Computed values

crystal & symmetry & theory & remark & result \\
\hline
CaCdBr$_2$ & R$\bar{3}$m & r2SCAN+rVV10+SOC & - & m$_h$* (harmonic average over directions) 0.828 m₀ \\
HgZn$_2$Se$_3$ & Imm2 & DFT-r2SCAN & - & m$_h$* (harmonic average over directions) 0.196 m₀ \\
ZnTl$_2$Se$_4$ & P$\bar{4}$2m & mBJ & - & m$_h$* (harmonic average over directions) 0.276 m₀ \\
CuAgGa2Br8 & C2 & DFT-r2SCAN & doubtful & m$_h$* (harmonic average over directions) 4.572 m₀ \\
GdYO$_2$F$_2$ & C2/m & DFT-r2SCAN & doubtful & m$_h$* (harmonic average over directions) 3.381 m₀ \\
AuAlS2 & Pccm & r2SCAN+D3(BJ) & - & m$_h$* (harmonic average over directions) 0.315 m₀ \\
BaIn$_2$O$_4$ & Fd$\bar{3}$m & r2SCAN+D3(BJ) & doubtful & m$_h$* (harmonic average over directions) 4.436 m₀ \\
ScBi3Se6 & R3m & mBEEF & - & m$_h$* (harmonic average over directions) 0.484 m₀ \\
Bi3SbTe4I4 & P3m1 & rVV10 & - & m$_h$* (harmonic average over directions) 0.636 m₀; Voigt–Reuss–Hill shear modulus 12.65 GPa; VRH Young's modulus 32.34 GPa; c$_{11}$ 49.06 GPa; c$_{12}$ 15.02 GPa; c$_{13}$ 15.58 GPa \\
Ga$_4$Se$_7$S & P1 & MS0 & doubtful & m$_h$* (harmonic average over directions) 1.626 m₀ \\
AlGaSe$_3$ & Cc & DFT (LDA) & - & m$_h$* (harmonic average over directions) 0.422 m₀; mixing enthalpy with respect to I41md Ga$_2$Se$_3$ and I41md Al$_2$Se$_3$ 1.731 meV/atom \\
CaSr2Sb2 & P-3m1 & DFT-PBEsol & - & m$_h$* (harmonic average over directions) 0.264 m₀; Voigt–Reuss–Hill shear modulus 14.50 GPa; VRH Young's modulus 38.06 GPa; c$_{11}$ 54.56 GPa; c$_{12}$ 30.76 GPa \\
Cs3Bi3Te2SSe3 & Cm & PBEsol+D3 & doubtful & m$_h$* (harmonic average over directions) 0.888 m₀ \\
Na$_2$AgBr$_3$ & Immm & rMGGAC & doubtful & m$_h$* (harmonic average over directions) 1.391 m₀ \\
K$_2$HgTe & Fm$\bar{3}$m & DFT (LDA) & - & m$_h$* (harmonic average over directions) 0.549 m₀ \\
PbZnTe2 & P-4m2 & DFT-r2SCAN & - & m$_h$* (harmonic average over directions) 0.504 m₀ \\
Mg$_7$HgO$_8$ & Cmmm & EV93 & - & m$_h$* (harmonic average over directions) 1.422 m₀ \\
K2TeCl4I2 & I4/m & r2SCAN-L & - & m$_h$* (harmonic average over directions) 1.377 m₀ \\
Cu$_2$CdSiSTe$_3$ & Cm & DFT (LDA) & - & m$_h$* (harmonic average over directions) 0.176 m₀ \\
YAlCO & R-3m & DFT-r2SCAN & - & m$_h$* (harmonic average over directions) 0.406 m₀ \\
Ca$_2$CdIBr$_5$ & Cm & HLE17 & - & m$_h$* (harmonic average over directions) 1.055 m₀ \\
MgZn3Se4 & P-43m & DFT-PBEsol & - & m$_h$* (harmonic average over directions) 0.275 m₀; Voigt–Reuss–Hill shear modulus 23.85 GPa; VRH Young's modulus 63.25 GPa; c$_{11}$ 80.29 GPa; c$_{12}$ 50.71 GPa \\
Cs$_5$H$_4$F & R$\bar{3}$m & DFT-r2SCAN & - & m$_h$* (harmonic average over directions) 1.217 m₀ \\
Ca$_3$SnPb$_2$Te$_6$ & C2/m & DFT (LDA) & - & m$_h$* (harmonic average over directions) 0.074 m₀; mixing enthalpy with respect to P4/mmm CaSnTe$_2$ and P4/mmm CaPbTe$_2$ -0.069 meV/atom \\
LaAuO$_3$ & P2$_1$/m & DFT-r2SCAN & - & m$_h$* (harmonic average over directions) 1.893 m₀ \\
Ag$_2$GaAlS$_4$ & I$\bar{4}$ & DFT-r2SCAN & - & m$_h$* (harmonic average over directions) 0.760 m₀; Voigt–Reuss–Hill shear modulus 20.62 GPa; VRH Young's modulus 56.33 GPa; c$_{11}$ 92.10 GPa; c$_{12}$ 60.89 GPa \\
Cs$_2$PoBr$_2$Cl$_4$ & I4/mmm & DFT-PBEsol & - & m$_h$* (harmonic average over directions) 1.725 m₀; Voigt–Reuss–Hill shear modulus 5.95 GPa; VRH Young's modulus 15.04 GPa; highest phonon frequency at q = 0 for the cell used in the calculation 267.3 1/cm; mixing enthalpy with respect to Fm$\bar{3}$m Cs$_2$PoBr$_6$ and Fm$\bar{3}$m Cs$_2$PoCl$_6$ 2.683 meV/atom; ν$_H$ 0.265 \\
GaPSSe$_3$ & P1 & DFT (LDA) & - & m$_h$* (harmonic average over directions) 0.525 m₀ \\
KMg$_4$Bi$_3$ & P4/mmm & DFT-PBEsol & - & m$_h$* (harmonic average over directions) 0.298 m₀; Voigt–Reuss–Hill shear modulus 6.01 GPa; VRH Young's modulus 16.55 GPa; c$_{11}$ 55.37 GPa; c$_{12}$ 8.58 GPa \\
Ga$_3$B$_2$P$_5$ & R3m & DFT-r2SCAN & - & m$_h$* (harmonic average over directions) 0.263 m₀ \\
Cs$_3$RbBr$_3$I & Amm2 & r2SCAN+D3(BJ)-ATM & doubtful & m$_h$* (harmonic average over directions) 2.232 m₀ \\
Zn$_2$Sn$_2$As$_3$Sb & C2 & mBJ & - & m$_h$* (harmonic average over directions) 0.096 m₀ \\